Calculated properties

Formula, Space group, Case, Theory, Remark, Result
CdMnTe2 (11-20) surface, P3m1, film thickness 4.5 Å, GGA-PBEsol, not the ground state, IP 5.0 eV
Ti3Cr2MoN6, P-6, -, GGA-PBEsol, -, formation energy per atom -1.1 eV per atom
Li3AuH4O4, Cm, "sheet, 2 layers", PBE+D3(BJ), -, cleavage energy E_cl 1.2 J/m2
Pd2Se2TeS, P21, -, PET-OMAD-S (machine-learned potential), doubtful: the cell and its end members may not have kept one structure, mixing energy relative to PdSeS and PdSeTe in the Pca21 structure 33.59 meV per atom